DFT results

| Formula | Symmetry | Case | Theory | Remark | Result | experimental value |
|---|---|---|---|---|---|---|
| monoclinic ZnSnGe2O6 | C2/c, No. 15 | (010) slab, 10.2-Å-thick slab | vdW-DF-C09 | - | electron affinity χ 4.03 eV | - |
| Cr3Ge | Pm-3n | Ga substituting for Ge, 12.5% Ga | r²SCAN | - | lattice parameter a 4.547 angstrom; average bond length at the dopant site (12 nearest neighbors) 2.544 angstrom; volume change per atom 0.056 % | - |
| tetragonal AuKSe2 | P4/mbm, No. 127 | - | HSE | - | computed max. energy gap near EF 1.740 eV; computed occupied-unoccupied gap 1.740 eV | - |
| orthorhombic Sn4Ge3Si5 | Pmm2, No. 25 | neutral V_{Ge} defect (site 2 of 3), 24-atom supercell, referenced to the pure elements | GGA-PBEsol | - | E_f 1.10 eV | - |
| TaMoTe4 | - | I substituting for Te (site 2 of 4) in a sheet, 1 in 24 | HSE | - | average DOS within approximately ±0.4 eV of the Fermi level 0.288 states/eV per atom | - |
| rhombohedral Bi6TeO12 | R-3, No. 148 | P_{O} defect (next to 1 Te), 1-in-24 replacement | r2SCAN+D3(BJ)-ATM | - | total magnetization of the cell 1 μ_B; maximum spin magnetic moment on a single atom 0.469 μ_B | - |
| InSb | P3m1 | - | HSE | - | computed max. energy gap near EF 0.461 eV; computed occupied-unoccupied gap 0.461 eV | InSb (cubic, F-43m): band gap = 0.18 eV (300 K) |
| monoclinic Ta2ScLuO8 | P2, No. 3 | Mo_{Ta} defect (site 2 of 2), 1-in-4 replacement | r²SCAN | - | total magnetization of the cell 1 μ_B; maximum spin magnetic moment on a single atom 0.832 μ_B | - |
| Hf5Fe4Al | P4/mmm | - | r²SCAN | - | magnetic moment 0.17 μB per atom | - |
| tetragonal BiCd7Se8 | P-4m2, No. 115 | large pair separation | GGA-PBEsol | doubtful: the cell, or its vacuum, may be too small for this result | pair interaction energy (negative = attractive) 0.157 eV | - |
| orthorhombic PtCoWTi | Pmmm, No. 47 | Ta_{Ti} defect, 1-in-8 replacement | HSE | - | average DOS within approximately ±0.4 eV of the Fermi level 0.593 states/eV per atom | - |
| ZrMgSb | - | film, in (001) orientation,, slab thickness of about 7 Å, indexed in the ordered cell, Mg atoms nearest the surface replaced with Y | HSE | - | vacuum work function 2.56 eV | - |
| monoclinic Zn2Mg2S3Te | Cm, No. 8 | - | PET-MAD-S 1.6 (machine-learned potential) | - | K0 57 GPa | - |
| tetragonal FeWBaP2 | I-4m2, No. 119 | - | r²SCAN | - | average DOS within approximately ±0.2 eV of the Fermi level 0.349 states/eV per atom; spin polarization near EF -26.06 %; maximum spin magnetic moment on a single atom 2.367 μ_B | - |
| tetragonal Ni6CoTi | P4/mmm, No. 123 | - | GGA-PBEsol | - | V/N 10.8 Å^3/atom | - |
| LaIrIn4 | Pmma | neutral La vacancy, 24-atom cell, from the pure elements | MACE-MPA-0 (machine-learned potential) | - | E_f 2.54 eV | - |
| quadruple perovskite Cu3Fe4SrO12 | Im-3, No. 204 | neutral V_{Fe} defect, 40-atom supercell | r²SCAN | - | average outward relaxation of the first-neighbor shell around the defect 0.200 angstrom; maximum host-atom displacement 0.218 angstrom | - |
| Cs2H4AsPO8 | C2 | - | GGA-PBEsol | - | V/N 15.0 Å^3/atom | - |
| trigonal Zn2Au2Ba3P4 | P-3m1, No. 164 | Cu_{Zn} defect, 1-in-8 replacement | HSE | - | average DOS within approximately ±0.4 eV of the Fermi level 0.056 states/eV per atom | - |
| MgSc2Ir | P4/mmm | (110) surface, 17.6 Å film | rev-vdW-DF2 | doubtful | average DOS within approximately ±0.2 eV of the Fermi level 0.675 states/eV per atom | - |
| TiGa6 | P63/mmc | neutral Ga-on-Ti antisite, 28-atom cell | r²SCAN | - | average DOS within approximately ±0.4 eV of the Fermi level 0.341 states/eV per atom | - |
| orthorhombic Au3PdLa2Ge4 | C222, No. 21 | Cd_{Au} defect (4-fold site), 1-in-9 replacement | HSE | doubtful: it includes the strain energy of another functional's geometry | ΔE_sub 0.49 eV | - |
| tetragonal Zn5S2SeTe2 | I-4m2, No. 119 | (100) slab, 8.1-Å-thick slab | HISS | - | electron affinity χ 3.26 eV | - |
| cubic ZrCs2Cl6 | Fm-3m, No. 225 | (111) slab, 12.0-Å-thick slab | TPSS | doubtful: it includes the strain energy of another functional's geometry | surface energy 0.03 J m-2 | - |